DFT results

* Mn$_{3}$OF$_{5}$ [C2/m, No. 12]: r2SCAN+U shifted to the HSE06 gap long-wavelength index of refraction 1.97, clamped-ion dielectric permittivity ε(∞) 3.87, n(589 nm) 1.87, static electronic birefringence 0.619, birefringence at 589 nm 1.128, photon energy hν at the 1 per micron onset of direct absorption 1.80 eV